Computed values

r2SCAN run on Zr2Ir3In2 [R-3m, no. 166] finished: near-Fermi-level density of states (DOS, window half-width ≈ 0.4 eV) = 0.310 states/eV per atom
HSE06 run on WAl5 [P6322, no. 182], Pb at the Al position (Pb_Al) (site 1 of 3), 1 in every 40 substituted (remark: doubtful: it includes the strain energy of another functional's geometry) finished: substitution energy = 2.68 eV
HSE06 run on ZrTiSn [I4/mmm, no. 139] finished: calculated VBM–CBM gap = 0.00 eV
PBEsol+SOC run on ScNbO4 [Pnc2], Mo substituting for Nb, 1 in 4 finished: total spin moment per cell = 0.994 μ_B, maximum atom-resolved spin moment = 0.730 μ_B, max. abs. orbital moment on a single atom = 0.055 μ_B
r2SCAN run on ordered Cd0.5Zn0.5Se0.875Te0.125 [P3m1, no. 156], neutral Se monovacancy (V_Se) (site 5 of 7), supercell size: 48 atoms finished: mean outward NN displacement Δr around the defect = -0.203 Å, maximum change in position of a host atom = 1.188 Å
SCAN run on La2Y3Bi4Sb [Imm2] (remark: doubtful: it includes the strain energy of another functional's geometry) finished: mixing energy relative to La5Bi4Sb and Y5Bi4Sb in the Immm structure = 17.85 meV per atom
r²SCAN+D3(BJ) run on HfZrTaSe6 [P3m1], Bi substituting for Ta, 1 in 4 finished: substitution energy = 1.47 eV
PBEsol+D4 run on rock-salt AmP, (110)-oriented surface, d_slab = 11.9 Å finished: near-Fermi-level density of states (DOS, window half-width ≈ 0.2 eV) = 1.389 states/eV per atom, spin polarization near the Fermi level = 98.12 %, maximum atom-resolved spin moment = 5.931 μ_B
PET-MAD-S 1.6 (machine-learned potential) run on Sr2Au2Sb [P4/mbm, no. 127] finished: average volume per atom = 27.8 Å^3/atom
vdW-DF-C09 run on RuIr2Si2 [P-3m1, no. 164], (10-11)-oriented surface, d_slab = 11.4 Å finished: near-Fermi-level density of states (DOS, window half-width ≈ 0.2 eV) = 0.617 states/eV per atom
PBEsol run on ordered PdIn0.75Al0.25 [P4/mmm, no. 123] (remark: doubtful) finished: near-Fermi-level density of states (DOS, window half-width ≈ 0.4 eV) = 0.317 states/eV per atom
rVV10 run on ScSb3Se6 [P1, no. 1], neutral Se monovacancy (V_Se) (site 2 of 6), supercell size: 30 atoms finished: mean outward NN displacement Δr around the defect = -0.193 Å, maximum change in position of a host atom = 0.229 Å
PBEsol run on RuFeP4 [P2/m, no. 10], (110)-oriented surface, d_slab = 9.7 Å finished: calculated VBM–CBM gap = 0.00 eV
r2SCAN run on SnAl2O4 [Ama2, no. 40], neutral Al monovacancy (V_Al), supercell size: 42 atoms finished: calculated largest gap near EF = 2.312 eV, calculated E_gap (HOMO-LUMO) = 0.845 eV
MACE-MPA-0 (machine-learned potential) run on PdNi2Sn4 [R-3m, no. 166] (remark: without LO-TO splitting) finished: maximum zone-center phonon frequency (no LO-TO splitting) = 192 1/cm
vdW-DF2 run on Sc3GeTe2 [Fddd, no. 70], (001)-oriented surface, d_slab = 18.0 Å finished: work function = 4.10 eV